Simulation summary

We ran r2SCAN+rVV10//rev-vdW-DF2 on the dissociation of adsorbed CH3OH into adsorbed CH3O and H on CO-precovered Mo(110) (7.1 CO per nm²) (1.12 nm² surface supercell) (remark: the same calculation in rev-vdW-DF2 missed its lab check on clean surfaces' barriers; the barrier may be too high, as the path starts above the reactants' lowest state; any barrier to entering the layer is left out) and found that its ETS − E(gas-phase reactant) is -0.72 eV.
We ran RPBE//rev-vdW-DF2 on the reaction Ru(CH2CHCH2)2(cod)* → Ru(cyclo[CCH2CH2CHCHCH2CH2CH])(CH2CHCH2)2* + H* on Ru(0001) precovered with 7.5 O per nm² (1.59 nm² cell, cod: 1,5-cyclooctadiene) (remark: the barrier may be too high, as the path starts above the reactants' lowest state; any barrier to entering the layer is left out) and found that its ETS − E(gas-phase reactant) is 2.26 eV.
We ran RPBE//rev-vdW-DF2 on the reaction Ru(chd)(CO)3* → Ru(chd)(CO)2* + CO* on Al-terminated RuAl(100) precovered with 6.2 CH3 per nm² (1.61 nm² cell, chd: 1,3-cyclohexadiene) and found that its ETS − E(gas-phase reactant) is 4.37 eV and its coverage-induced shift of the transition-state energy from its clean-surface value, both relative to the gas phase is 3.45 eV.
When the reaction Co(tmeda)Cl2* → Co(CH3N(CH3)CH2CHN(CH3)CH3)Cl2* + H* on Si-terminated CoSi2(111) precovered with 6.1 I per nm² (1.49 nm² cell, tmeda: tetramethylethylenediamine) is calculated with RPBE//rev-vdW-DF2 (remark: the barrier may be too high, as the path starts above the reactants' lowest state; the layer rearranges into a higher form than its reference, and a lower one may exist; the search may have missed a lower arrangement of the layer), the ETS − E(gas-phase reactant) is 4.54 eV.
We ran r2SCAN+rVV10//rev-vdW-DF2 on the reaction Rh(MeCp)(chd)* → Rh(cyclo[C(CH2)CHCHCHCH])(chd)* + H* on Rh(111) precovered with 7.6 CO per nm² (1.57 nm² cell, chd: 1,3-cyclohexadiene) (remark: the same calculation in rev-vdW-DF2 missed its lab check on clean surfaces' barriers; any barrier to entering the layer is left out; the slab's lower magnetic state isn't used) and found that its ETS − E(gas-phase reactant) is -2.33 eV.
When the SiH2I2* → SiH2I* + I* step on Si-terminated t-MoSi2(112) at a (CH3)3CN precoverage of 2.4 nm⁻² (1.65 nm² surface supercell) is calculated with RPBE//rev-vdW-DF2 (remark: any barrier to entering the layer is left out), the ETS − E(gas-phase reactant) is 1.73 eV.
We ran RPBE//rev-vdW-DF2 on the reaction Ti(N(CH3)2)2Cl2* → Ti(CH3NCH2)(N(CH3)2)Cl2* + H* on Si-terminated C54-TiSi2(111) precovered with 3.7 N(CH3)2 per nm² (1.36 nm² cell) and found that its ETS − E(gas-phase reactant) is 2.09 eV.
When the reaction H2* → 2 H* on Si-terminated IrSi(011) (axes b < a < c) precovered with 15.3 Si per nm² (1.57 nm² surface supercell) is calculated with r2SCAN+rVV10//rev-vdW-DF2 (remark: the same calculation in rev-vdW-DF2 missed its lab check on clean surfaces' barriers; the layer is metastable), the ETS − E(gas-phase reactant) is 0.54 eV.
We ran RPBE//rev-vdW-DF2 on the surface reaction Al(C2H5)3(a) → Al(C2H5)2(a) + C2H5(a) on Al-terminated Al3Ta(110) with Cl preadsorbed at 7.2 atoms nm⁻² (1.4 nm² surface supercell) (remark: the barrier may be far too high, as the path may not begin at the reactant's lowest pose; the surface itself rearranges; counts from the reactant's rearranged layer; the top may be too high, as its layer is in a higher form than the reactant's; may include a further rebuilding of the surface; any barrier to entering the layer is left out) and found that its ETS − E(gas-phase reactant) is 0.78 eV.
When splitting of Zn(C2H5)Cl* into co-products ZnCl* and C2H5* on the (111) face of iridium is calculated with RPBE//rev-vdW-DF2, the ETS − E(gas-phase reactant) is 0.13 eV.
When the reaction Cu(P(CH3)3)(acac)* → Cu(acac)* + P(CH3)3* on Al-terminated θ-CuAl2(001) precovered with 15.9 Al per nm² (1.83 nm² cell, acac: acetylacetonate) is calculated with r2SCAN+rVV10//rev-vdW-DF2 (remark: the same calculation in rev-vdW-DF2 missed its lab check on clean surfaces' barriers), the ETS − E(gas-phase reactant) is -2.71 eV.
When the surface reaction SiCl4(a) → SiCl3(a) + Cl(a) on the Si termination of NbSi2(10-12) in the presence of 13.7 preadsorbed Si atoms per nm² (1.53 nm² surface supercell) is calculated with RPBE//rev-vdW-DF2 (remark: the layer has a lower arrangement that the search missed), the ETS − E(gas-phase reactant) is 0.84 eV.